1. CoFe2Ni3Pt6 (C2/m, No. 12): optB88-vdW (remark: doubtful: it includes the strain energy of another functional's geometry) mixing enthalpy with respect to P4/mmm FePt2Ni and P4/mmm CoPt2Ni 4.544 meV atom⁻¹